formula & symmetry & system & method & remark & result \\
\hline
α-gallium mononitride & - & Mn–P complex (Mn$_{\mathrm{Ga}}$–P$_{\mathrm{N}}$), charge +1, spin 3/2, about Cs symmetry, nucleus: Mn with 3 N at 1.88 to 1.89 Å and 1 P at 2.21 Å, part of the defect and with the most spin & PBEsol on HSE06 geometries & not checked against measurements & ⁵⁵Mn quadrupole coupling constant C$_{Q}$ -75.0 MHz \\
rutile titanium(IV) oxide & - & Mn-on-Ti substitution (Mn$_{\mathrm{Ti}}$), charge +1, spin 2, about C1 symmetry, nucleus: Mn with 6 O at 1.86 to 1.96 Å, part of the defect and with the most spin & PBEsol on HSE06 geometries & not checked against measurements; a lower, rearranged state exists & ⁵⁵Mn quadrupole coupling constant C$_{Q}$ -1.95 MHz \\
c-elemental silicon & - & Au–Mn complex (Au$_{\mathrm{Si}}$–Mn$_{\mathrm{i}}$), charge -1, spin 5/2, about C3v symmetry, nucleus: Mn with 9 Si at 2.50 to 2.76 Å and 1 Au at 2.52 Å, part of the defect and with the most spin & r2SCAN on HSE06 geometries & not checked against measurements; sensitive to the k-mesh & ⁵⁵Mn quadrupole coupling constant C$_{Q}$ -34.1 MHz \\
MgO & Fm-3m & Mn on Mg's site, charge +1, spin 2, about D4h symmetry, nucleus: Mn with 6 O at 1.98 to 2.17 Å, part of the defect and with the most spin & PBEsol on HSE06 geometries & not checked against measurements & ⁵⁵Mn quadrupole coupling constant C$_{Q}$ -51.9 MHz \\
β-Ga2O3 & C2/m & Mn on Ga's site, charge -1, spin 5/2, on the Ga site with 6 O at a mean 2.00 Å, about Cs symmetry, nucleus: Mn with 6 O at 2.06 to 2.25 Å, part of the defect and with the most spin & DD-PBE0 on HSE06 geometries & not checked against measurements & ⁵⁵Mn quadrupole coupling constant C$_{Q}$ 25.4 MHz \\
hexagonal La2O3 & P-3m1 & Mn on La's site, charge -1, spin 5/2, about C3v symmetry, nucleus: Mn with 4 O at 2.08 to 2.15 Å, part of the defect and with the most spin & hybrid DFT (HSE06) & not checked against measurements & ⁵⁵Mn quadrupole coupling constant C$_{Q}$ 46.6 MHz; EFG asymmetry parameter η 0.00 \\
cubic boron nitride & - & Mn-on-B substitution (Mn$_{\mathrm{B}}$), charge 0, spin 2, about D2d symmetry, nucleus: Mn with 4 N at 1.81 to 1.82 Å, part of the defect and with the most spin & r2SCAN on HSE06 geometries & not checked against measurements; the ground state is unsure & ⁵⁵Mn quadrupole coupling constant C$_{Q}$ 17.5 MHz \\